Simulation summary

## Al3Cu2Nb (space group P4/mmm)
DFT (PBEsol) results
density of states N(E) averaged over approximately E_F ± 0.2 eV: 0.390 states/eV per atom
Hill shear modulus: 58.21 GPa
E_Hill: 153.4 GPa
C11: 210.3 GPa
C12: 99.69 GPa
C13: 119.8 GPa

## Sn2CuAu2Ni (space group Immm), at a pressure of 16 GPa
rev-vdW-DF2 results
density of states N(E) averaged over approximately E_F ± 0.2 eV: 0.371 states/eV per atom